formula  system  method  remark  relative Gibbs energy of the intermediate (bond unbroken, 25 °C, separated reactants = 0) [kJ/mol]  ΔGPC relative to isolated reactants (T = 25 °C) [kJ/mol]
the aqueous oxidation of the Ge-Se bond of GeH2(OH)-SeGeH3 (a cluster model of GeSe) by Br2  3 further explicit waters, etchant at 1 mol/L, multistep oxidation  ωB97M-V/C-PCM//B3LYP-D4  this method missed its lab check  17.2  -70.5